Computed values

At the DD-PBE0 on HSE06 geometries level, the (C_i–Ga_Si) defect complex in 4H-silicon carbide (4H polytype, charge 0, spin 1/2, on the quasi-cubic site of Si, about Cs symmetry, nucleus: C with 3 Si at 1.85 to 1.86 Å and 1 Ga at 1.96 Å, 2.86 Å from the atom with the most spin, mean of 2 alike) shows an isotropic ¹³C hyperfine coupling constant of 8.27 MHz, a ¹³C anisotropic hyperfine parameter b (A∥ = a + 2b) of 1.16 MHz and a Voronoi spin population of the atom of 0.009 electrons.

According to DD-PBE0 on HSE06 geometries, vanadium at a substitutional site in cubic diamond (carbon) (charge -1, spin 1, about Td symmetry, nucleus: C with 3 C at 1.49 Å and 1 V at 1.82 Å, 1.82 Å from the atom with the most spin, mean of 4 alike) has an isotropic ¹³C hyperfine coupling constant of -13.2 MHz, a ¹³C anisotropic hyperfine parameter b (A∥ = a + 2b) of 0.60 MHz and a Voronoi spin population of the atom of 0.014 electrons.